| formula | symmetry | functional | shear modulus [GPa] | Young's modulus [GPa] | Poisson ratio | density [g/cm³] | hydrostatic bulk modulus [GPa] | universal anisotropy index |
|---|---|---|---|---|---|---|---|---|
| CaMg2Ag4Zn | #166 | r2SCAN | 17.3 | 46.6 | 0.35 | 6.12 | 46.2 | 4.3 |
| La2AgGa | P4/mmm | r2SCAN | 22.8 | 60.1 | 0.32 | 6.94 | 54.2 | 0.41 |
| NdPd2Ge | Pnma | r2SCAN | 37.4 | 102 | 0.36 | 9.30 | 117 | 0.30 |
| La2Pt4Al3Sn | P-4m2 | r2SCAN | 28.1 | 78.4 | 0.39 | 10.3 | 123 | 1.6 |
| Ca2Pd3ZnSi4 | #115 | r2SCAN | 38.2 | 102 | 0.34 | 5.49 | 106 | 0.32 |
| InMoOF2 | #123 | r2SCAN+U | 41.3 | 110 | 0.33 | 5.90 | 109 | 3.3 |
| AgCuIn2S4 | #82 | r2SCAN | 20.3 | 55.2 | 0.36 | 4.81 | 66.4 | 1.0 |
| C30H30Gd2N2O16 | P-1 | r2SCAN+rVV10 | 9.4 | 25.0 | 0.33 | 2.08 | 17.6 | 9.1 |